Simulation summary

crystal	space group	system	method	remark	maximum zone-center phonon frequency (no LO-TO splitting) [cm-1]
alpha-yttrium dicarbide	-	biaxially strained by +2% in the (001) plane	GGA-PBEsol	without LO-TO splitting	1655
La3YB4S12	Pm	-	GGA-PBEsol	without LO-TO splitting	956
tetragonal W2NbAl	P42/mmc, no. 131	-	GGA-PBEsol	without LO-TO splitting	346
monoclinic InGaBAlAs4	Pm, no. 6	-	GGA-PBEsol	without LO-TO splitting	552
K2ThCl4IBr	Cm	-	r²SCAN	without LO-TO splitting	292
cubic MgLu3O	Pm-3m, no. 221	biaxially strained by +2% in the (111) plane	r²SCAN	without LO-TO splitting	341
L12 TiIr3	-	-	BEEF-vdW	without LO-TO splitting	202
cubic InNbCu4	F-43m, no. 216	-	r²SCAN	without LO-TO splitting	319